Within HSE06 on r2SCAN geometries, an O atom (bonded to 2 In, 1 Ga and 1 Zn; 2.87 Å from the defect) at an O vacancy holding two H (charge 0; as two H on metals; the missing O was bonded to 2 In and 1 Ga; nearest metals Ga at 1.9 Å, In at 2.0 Å, In at 2.5 Å, Zn at 3.1 Å and Ga at 3.4 Å) in a-InGaZnO4 cooled at a rate of 3 × 10¹² K/s (remark: such values missed their lab check; a learned potential made the glass; the sign means little, as η is near 1) is found to have a C_Q(¹⁷O) of 2.50 MHz.